Calculated properties

According to r²SCAN, titanium vanadium silicide (TiVSi) (R3m) (at 12 gigapascals) has a density of states within about 0.4 eV of the Fermi energy of 0.779 states/eV per atom. At the PBE level, platinum indium telluride (Pt8In2Te) (P4/mmm) (-4.5% (001) biaxial strain) shows a density of states within about 0.4 eV of the Fermi energy of 0.470 states/eV per atom. At the GFN1-xTB (tight binding) level, As2ScB3N6 (P3m1) shows a density of states within about 0.4 eV of the Fermi energy of 0.406 states/eV per atom. At the r²SCAN level, niobium tungsten sulfide (NbW3S8) (Imm2) shows a density of states within about 0.4 eV of the Fermi energy of 0.245 states/eV per atom. According to r2SCAN+D3(BJ), titanium tin selenide (TiSn3Se8) (C2/m) (-1% (100) biaxial strain) (remark: doubtful) has a density of states within about 0.4 eV of the Fermi energy of 0.159 states/eV per atom. According to PBEsol, tantalum niobium carbide (TaNbC2) (P-6) has a density of states within about 0.4 eV of the Fermi energy of 0.523 states/eV per atom. According to PBEsol, Na2V3S6Te (P-62m) (under +3.38% shear between [0001] and [1-100]) has a density of states within about 0.4 eV of the Fermi energy of 0.403 states/eV per atom, a strain energy of 0.476 meV per atom and a shear stress τ of 0.252 GPa. According to PBEsol, the Mn-Co-Ni compound MnCoNi2 (Pmmm) (+1% uniaxial deformation along [001]) has a density of states within about 0.4 eV of the Fermi energy of 1.269 states/eV per atom, a max. atomic spin moment m_s of 2.763 μB, a strain energy of 0.871 meV per atom and a uniaxial stress σ (positive in tension) of 2.692 GPa. According to PBE, sodium molybdenum oxide (NaMo2O4) (I4_1/amd) (remark: doubtful: the average over energy may be far from the value at the Fermi level itself, and can even change the other way) has a density of states within about 0.4 eV of the Fermi energy of 0.478 states/eV per atom. At the r²SCAN level, the Au-Cu-Sn compound AuCuSn2 (P3m1) (+2% strain along the [0001] axis, no transverse cell relaxation) shows a density of states within about 0.4 eV of the Fermi energy of 0.324 states/eV per atom and a uniaxial stress σ (positive in tension) of 3.204 GPa. At the PBE level, hafnium tungsten oxide (HfWO4) (Pc) (-2.25% (100) biaxial strain) shows a density of states within about 0.4 eV of the Fermi energy of 0.392 states/eV per atom, a strain energy of 12.42 meV per atom and a mean in-plane stress σ_∥ (positive = tensile) of -6.745 GPa. At the PBEsol level, Cr3O (P-31c) (-1.2% uniaxial strain along [0001]) shows a density of states within about 0.4 eV of the Fermi energy of 1.103 states/eV per atom and a strain energy of 0.573 meV per atom.